Computed values

* BPSe₄ (No. 82): DD-RSH-CAM theoretical maximum gap around the Fermi energy 2.141 eV, theoretical HOMO-LUMO gap 2.141 eV
* TiTa₂Nb₂ (No. 12): r2SCAN a-axis length 13.63 Å, lattice constant b 4.642 Å, c 2.848 Å, D_calc 11.09 g/cm^3, mean nearest-neighbour distance 2.815 Å, lattice angle β of the conventional cell 98.08 °
* MgZr(101) (No. 129), 8.7 Å film: EAM (force field) surface energy per unit area 1.1 J/m^2
* Ga₃NP₂ (No. 119), N_P (q = 0) center, 30-atom cell, from the pure elements: PET-OMat-S (machine-learned potential) formation energy 0.3 eV
* BaSrPtGe (No. 160), Al_Ge center, 1 in 7: HSE06 DOS near E_F (about ±0.4 eV) 0.588 states/eV per atom
* Po3Bi2 (R-3m), sheet, 3 layers: rev-vdW-DF2 ionisation energy 4.9 eV
* Pt₂Ag₃ (No. 139): SevenNet-0 (machine-learned potential) bulk modulus K 138 GPa
* inverse Heusler Fe₂CoGe, Rh_Fe center (next to 4 Fe and 4 Ge), 1 in 16: r2SCAN DOS near E_F (about ±0.4 eV) 0.573 states/eV per atom, spin polarization near E_F -27.97 %, total spin magnetic moment of the cell 45.38 μB, maximum site-projected spin moment 2.925 μB
* Cs₂SCl₄Br₂ (No. 139): HSE06 theoretical band gap 2.7 eV
* SrCa₃Zn (No. 8): MACE-MPA-0 (machine-learned potential) volume per atom 38 Å3/atom
* CuSn₂(111) (No. 225), 7.4 Å film: r2SCAN (remark: doubtful) work function 4.2 eV
* LaPd₂GaGe (No. 129): PET-OMat-S (machine-learned potential) elastic stiffness c44 39.36 GPa, Poisson's ratio (Voigt–Reuss–Hill average) 0.398, polycrystalline longitudinal elastic wave velocity v_l 3.966 km/s, transverse sound velocity v_t of the polycrystalline aggregate 1.634 km/s, elastic-constant Debye temperature T_D 203.3 K
* RhPd₇ (No. 225), Cu_Rh center, 1 in 4: HSE06 DOS near E_F (about ±0.4 eV) 0.537 states/eV per atom, spin polarization near E_F -68.45 %, maximum site-projected spin moment 1.658 μB
* SnGe9 (Imm2): EV93 DOS near E_F (about ±0.4 eV) 0.024 states/eV per atom
* NbPd₂ (No. 139): r2SCAN DOS near E_F (about ±0.2 eV) 0.619 states/eV per atom, mean Fermi velocity ⟨v_F⟩ 3.648 10⁵ m/s
* rutile IrO₂, Y_Ir center, 1 in 8: PBEsol DOS near E_F (about ±0.4 eV) 0.514 states/eV per atom